First-principles data

[r2SCAN+D3(BJ)] NbPtMo2Se8 (space group Pmm2): density = 7.336 g/cm³, mean distance to the nearest neighbour = 2.538 Å, lattice constant a = 3.383 Å, lattice constant b = 12.61 Å, lattice constant c = 5.898 Å, mean distance from the Pt site to its 6 nearest neighbours = 2.589 Å
[DFT (r2SCAN)] Rb5HBr3F (space group Cm): density = 3.279 g/cm³, mean distance to the nearest neighbour = 3.071 Å, lattice constant a = 15.39 Å, lattice constant b = 4.525 Å, lattice constant c = 11.35 Å, β of the conventional cell = 118.4 °
[DFT (r2SCAN)] NaBaAgSnTe2S2 (space group C2): density = 4.870 g/cm³, mean distance to the nearest neighbour = 2.685 Å, lattice constant a = 10.04 Å, lattice constant b = 8.504 Å, lattice constant c = 7.418 Å, β of the conventional cell = 130.5 °
[DFT (r2SCAN)] Pd9Al2In (space group Immm): density = 10.36 g/cm³, mean distance to the nearest neighbour = 2.686 Å, lattice constant a = 4.061 Å, lattice constant b = 7.279 Å, lattice constant c = 12.21 Å, mean distance from In to its 12 nearest neighbours = 2.817 Å
[DFT (r2SCAN)] VNb5N3 (space group Cm): density = 7.926 g/cm³, mean distance to the nearest neighbour = 2.099 Å, lattice constant a = 5.222 Å, lattice constant b = 9.099 Å, lattice constant c = 4.918 Å, β of the conventional cell = 91.49 °
[DFT (r2SCAN)] TiIrRhSn (space group I-4m2): density = 12.27 g/cm³, mean distance to the nearest neighbour = 2.764 Å, mean distance from Rh to its 12 nearest neighbours = 2.812 Å, mean distance from Ir to its 12 nearest neighbours = 2.812 Å
[DFT (r2SCAN)] Ag3Pt (space group I4/mmm): density = 12.93 g/cm³, mean distance to the nearest neighbour = 2.856 Å, lattice constant a = 4.084 Å, lattice constant c = 7.985 Å, mean distance from the Ag site to its 12 nearest neighbours = 2.866 Å
[DFT (r2SCAN)] IrSiGe (space group Pmn21): density = 9.911 g/cm³, mean distance to the nearest neighbour = 2.416 Å, lattice constant a = 2.862 Å, lattice constant b = 5.937 Å, lattice constant c = 5.776 Å, mean distance from Ge to its 6 nearest neighbours = 2.639 Å
[DFT (r2SCAN)] AlNi2Cu3 (space group P6/mmm): density = 7.427 g/cm³, mean distance to the nearest neighbour = 2.404 Å, lattice constant a = 4.595 Å, lattice constant c = 4.097 Å, mean distance from the Al site to its 6 nearest neighbours = 2.653 Å
[DFT (r2SCAN)] RhCu3 (space group Pmmm): density = 10.03 g/cm³, mean distance to the nearest neighbour = 2.545 Å, lattice constant a = 2.572 Å, lattice constant b = 3.605 Å, lattice constant c = 5.243 Å, mean distance from the Rh site to its 12 nearest neighbours = 2.597 Å
[DFT (r2SCAN)] ordered Pd3In1.5Ga0.5Ti (space group Cmmm): density = 9.697 g/cm³, mean distance to the nearest neighbour = 2.707 Å, lattice constant a = 4.500 Å, lattice constant b = 13.46 Å, lattice constant c = 6.496 Å, mean distance from the Ti site to its 8 nearest neighbours = 2.663 Å
[hybrid DFT (HSE06)] chalcopyrite CuGaTe2 (space group I-42d): density = 5.832 g/cm³, mean distance to the nearest neighbour = 2.607 Å, lattice constant a = 6.064 Å, lattice constant c = 12.03 Å, mean distance from Te to its 4 nearest neighbours = 2.619 Å; vs experiment: density = 5.87 g/cm³ (chalcopyrite), a = 6 Å (chalcopyrite, 300 K)
[DFT (r2SCAN)] Y3Zr3Sb5As (space group Cm): density = 6.442 g/cm³, mean distance to the nearest neighbour = 2.868 Å, lattice constant a = 7.272 Å, lattice constant b = 12.55 Å, lattice constant c = 7.325 Å, β of the conventional cell = 109.3 °
[DFT (r2SCAN)] LaRuBiO6 (space group P312): density = 6.848 g/cm³, mean distance to the nearest neighbour = 2.036 Å, lattice constant a = 5.481 Å, lattice constant c = 5.079 Å, mean distance from the Ru site to its 6 nearest neighbours = 1.954 Å
[DFT (r2SCAN)] Zn3Ga3SbAs2S3 (space group Cm): density = 4.803 g/cm³, mean distance to the nearest neighbour = 2.392 Å, lattice constant a = 6.906 Å, lattice constant b = 11.97 Å, lattice constant c = 6.863 Å, β of the conventional cell = 109.5 °
[DFT (r2SCAN)] AuPbSb (space group F-43m): density = 10.59 g/cm³, mean distance to the nearest neighbour = 2.992 Å, lattice constant a = 6.909 Å, mean distance from the Pb site to its 4 nearest neighbours = 2.992 Å
[DFT (r2SCAN)] Ga5Al2SbAs6 (space group R3m): density = 4.888 g/cm³, mean distance to the nearest neighbour = 2.466 Å, lattice constant a = 4.058 Å, lattice constant c = 69.58 Å, mean distance from the Sb site to its 4 nearest neighbours = 2.576 Å
[DFT (r2SCAN)] ordered Sc0.5In0.25Ga0.25N (space group P2/m): density = 6.112 g/cm³, mean distance to the nearest neighbour = 2.218 Å, lattice constant a = 5.405 Å, lattice constant b = 3.194 Å, lattice constant c = 5.527 Å, β of the conventional cell = 109.8 °
[DFT (r2SCAN)] BeZnTeSe (space group Pmc2_1): density = 5.160 g/cm³, mean distance to the nearest neighbour = 2.382 Å, lattice constant a = 3.960 Å, lattice constant b = 6.919 Å, lattice constant c = 6.600 Å, mean distance from Te to its 4 nearest neighbours = 2.523 Å
[DFT (r2SCAN)] Ca3PN3 (space group P4/mmm): density = 3.002 g/cm³, mean distance to the nearest neighbour = 2.041 Å, lattice constant a = 3.549 Å, lattice constant c = 8.486 Å, mean distance from the P site to its 2 nearest neighbours = 1.615 Å
[hybrid DFT (HSE06)] Rb2ScO6Cl (space group Fm-3m): density = 4.918 g/cm³, mean distance to the nearest neighbour = 1.953 Å, lattice constant a = 7.770 Å, mean distance from the Rb site to its 3 nearest neighbours = 2.759 Å
[DFT (PBEsol)] PbZn2HgSe2Te2 (space group Cm): density = 6.872 g/cm³, mean distance to the nearest neighbour = 2.579 Å, lattice constant a = 15.65 Å, lattice constant b = 4.223 Å, lattice constant c = 7.112 Å, β of the conventional cell = 102.0 °
[hybrid DFT (HSE06)] Sr2Ta2O7 (space group C2/m): density = 5.497 g/cm³, mean distance to the nearest neighbour = 1.967 Å, lattice constant a = 6.790 Å, lattice constant b = 10.35 Å, lattice constant c = 5.702 Å, β of the conventional cell = 101.8 °
[hybrid DFT (HSE06)] CuSc4AlTe8 (space group P-42m): density = 4.292 g/cm³, mean distance to the nearest neighbour = 2.670 Å, lattice constant a = 6.381 Å, lattice constant c = 12.27 Å, mean distance from the Sc site to its 4 nearest neighbours = 2.798 Å